With r2SCAN with spin–orbit coupling, we obtain for orthorhombic CsMgRhF6 (Imma, #74) a magnitude of the valence-band spin splitting of 0.00 meV, a spin-splitting parameter α of the valence band of 0.00 eV Å, a spin splitting of the conduction band of 0.00 meV and a k-linear conduction-band spin-splitting coefficient of 0.00 eV Å.

Calculations on triclinic RbAs2F7 (P1, #1) with r2SCAN with spin–orbit coupling yield a magnitude of the valence-band spin splitting of 0.00 meV, a spin splitting of the conduction band of 1 meV and a k-linear conduction-band spin-splitting coefficient of 0.08 eV Å.

With r2SCAN with spin–orbit coupling, we obtain for matlockite-type lead fluoroiodide a magnitude of the valence-band spin splitting of 0.00 meV, a spin-splitting parameter α of the valence band of 0.00 eV Å, a spin splitting of the conduction band of 0.00 meV and a k-linear conduction-band spin-splitting coefficient of 0.00 eV Å.

Calculations on SnAt2 (P63mc) with r2SCAN with spin–orbit coupling yield a magnitude of the valence-band spin splitting of 4 meV, a spin-splitting parameter α of the valence band of 0.26 eV Å, a spin splitting of the conduction band of 2 meV and a k-linear conduction-band spin-splitting coefficient of 0.24 eV Å.